Simulation summary

ordered W<sub>0.5</sub>Mo<sub>0.5</sub>Te<sub>2</sub>, free-standing 2D crystal by GGA-PBE (remark: doubtful) → E<sub>f</sub> -0.18 eV/atom
ZnSiN2 (R-3m) by PET-OMat-S (machine-learned potential) → V/N 8.8 Å3/atom